Simulation summary

r2SCAN meta-GGA predicts that InLu3C2F4 (space group Cm) has a static permittivity of 20.3.